Computed values

[r²SCAN+rVV10] CsNaSe (#129): ΔE_f = -1.34 eV per atom
[the RPA on formation and cohesion (on r²SCAN's orbitals)] In2As2Te5 (P-3m1) (remark: from fcc In): ΔE_f^RPA = -0.104 eV per atom
[r²SCAN] Mn2Pd3Sn(1 1 -2) slab (#12): γ_surf = 1.34 J/m2
[r²SCAN+rVV10] half-Heusler CuMgSb: ΔE_f = -0.33 eV per atom
[r²SCAN+rVV10] InPt2Y (#194): mass per unit volume = 12.37 g/cm^3, E_compound − E_competing phases = -25 meV atom⁻¹, crystal binding energy relative to isolated atoms = 5.87 eV per atom, DOS at E_F = 0.56 per eV per atom
[r²SCAN+rVV10, quasi-harmonic to first order] AsTeTi (#71): average linear CTE at 300 K (r2SCAN) = 12.6 ppm/°C, mean α_L (r²SCAN, 300–1000 K) = 13.4 ppm/°C, mode-averaged Grüneisen parameter at 300 K calculated with the r²SCAN functional = 1.73, constant-volume thermal pressure coefficient at 300 K from the r2SCAN functional = 3.35 MPa/K
[r²SCAN+DMFT at 600 K with U = 5 eV] Mg3NiO4 (#221), u: 5.0, double counting: following, bands: r2scan, kelvin: 600: relative DMFT spectral weight of the magnetic ions at the poorer gap edge (taken as 0 for no gap or a gap set by a wide band) = 59 %
[r²SCAN] Al3Mn(0 1 1) slab (#63): γ_surf = 1.11 J/m2
[r²SCAN+rVV10] AlBr6Rb (#1): ΔE_f = -1.16 eV per atom
[r²SCAN] Mg2S3Zn (#9): shear modulus = 25 GPa, modulus of elasticity = 66 GPa
[HSE06] Ag2CdGeSe4 (#82): modulus of elasticity = 41.3 GPa, shear modulus = 15 GPa, incompressibility = 49 GPa, universal anisotropy index = 0.74
[r²SCAN] RuAsTe (P21/c): mass per unit volume = 8.44 g/cm^3, E_compound − E_competing phases = -51 meV atom⁻¹, crystal binding energy relative to isolated atoms = 4.28 eV per atom; vs measured: density 8.58 g/cm³ (arsenopyrite type, 298 K, X-ray density)
[HSE06, with r²SCAN's spin-orbit correction] Rb2S3Si (#12): theoretical bandgap of the PV cell absorber = 3.91 eV
[r²SCAN+rVV10] CsO8ScSe2 (#147): shear modulus = 18 GPa, modulus of elasticity = 43 GPa
[r²SCAN] GaO9V3 (#15): mass per unit volume = 3.12 g/cm^3, E_compound − E_competing phases = 5 meV atom⁻¹, crystal binding energy relative to isolated atoms = 5.67 eV per atom
[r²SCAN] Heusler Co2GaV: maximum local moment m_max = 1.12 Bohr magnetons, net magnetization = 0.50 T, magnitude of the spin polarization at the Fermi level = 100 %, lowest energy among non-FM spin configurations, referenced to FM = 94 meV per magnetic atom; vs measured: saturation moment per atom 0.487 μB (L2_1)
[r²SCAN+U] Ni3O4 (#65): mass per unit volume = 5.75 g/cm^3, E_compound − E_competing phases = 10 meV atom⁻¹
[r²SCAN+U+rVV10] CuMn2O9Sr4 (#1): shear modulus = 66 GPa, modulus of elasticity = 167 GPa
[r²SCAN+rVV10] Cu2GaSr (#166): shear modulus = 30 GPa, modulus of elasticity = 77 GPa
[r²SCAN+rVV10] vacancy-ordered double perovskite Cl6Cs2Sn (#225): magnetic moment = 0.00 μB/atom
[r²SCAN] Al4SnO8 (C2/m): magnetic moment = 0.00 μB/atom
[r²SCAN+rVV10] La3Pb2Br2 (P-3m1), no spin: V/N = 38.0 Å^3/atom
[r²SCAN+U] O7Sr3V2 (#139): bulk elastic modulus = 152 GPa
[r²SCAN] C2NTi3 (#164): bulk elastic modulus = 275 GPa
[r²SCAN] Ni2Si2Y3 (#57), treated as non-magnetic: V/N = 19.0 Å^3/atom
[the RPA on the bulk modulus (on r²SCAN's orbitals)] CdInSbTe (#160): random phase approximation (RPA) bulk modulus B = 50.5 GPa
[r²SCAN] Co4GaSn3 (R3), (01-12) surface: γ_surf = 1.04 J/m2
[r²SCAN] perovskite EuMnO3(1 2 1) slab: γ_surf = 1.21 J/m2
[r²SCAN] Ge2RuY2 (#12): ΔE_f = -0.88 eV per atom
[r²SCAN+rVV10] CaMgPd (#62): shear modulus = 22.9 GPa, modulus of elasticity = 61 GPa
[r²SCAN] Ge4Ta3Zr2 (#62): mass per unit volume = 10.78 g/cm^3, E_compound − E_competing phases = -52 meV atom⁻¹, crystal binding energy relative to isolated atoms = 6.32 eV per atom, DOS at E_F = 0.40 per eV per atom
[the RPA on the spins' coupling (on r²SCAN+U's orbitals)] CoF2 (P42/mnm): RPA energy difference ΔE = E(AFM) − E(FM) = -8 meV per magnetic atom, J_RPA for the M–X–M superexchange path = -1.0 meV